Computed values

crystal & space group & system & functional & result \\
\hline
(31-3) WNi9Pt2 surface & C2/m & slab: large & r²SCAN & DFT-r2SCAN H2O adsorption energy -0.82 eV; DFT-r2SCAN NH3 adsorption energy -1.28 eV; r2SCAN adsorption energy difference (H2O minus NH3) 0.46 eV \\
Pb3CdRu4O14 & R-3m & - & r2SCAN+U & formation energy per atom -1.15 eV/atom \\